Calculated properties

[r²SCAN+rVV10] NiCp2 adsorbed on α-cristobalite SiO2(101) with 2.4 OSiMe3 and 2.4 OH per nm², coverage 0.61 per nm², reacted: NiC11H13 (with CH3 from the surface, on Si), 2 Ni-C bonds opened (remark: not checked against measurements; one of several forms of this termination; other products may be lower): energy change on reactive adsorption of the gas-phase molecule (negative if exothermic) = -0.55 eV
[r²SCAN+rVV10] AlHMe2 adsorbed on bare Si(100), with buckled dimers (p(2×2)), coverage 0.85 per nm², reacted: split into AlCH4 (on Si) and CH3 (on Si), 1 Al-C bond opened (remark: this method missed its lab check; counts from the monomer, though the vapour can be largely dimers; other products may be lower): energy change on reactive adsorption of the gas-phase molecule (negative if exothermic) = -3.10 eV